When RbKPb2S3 in Cm is calculated with DFT-r2SCAN (remark: doubtful: the cell and its end members may not have kept one structure), the mixing energy relative to K2Pb2S3 and Rb2Pb2S3 in the C2/m structure is -0.123 meV/atom.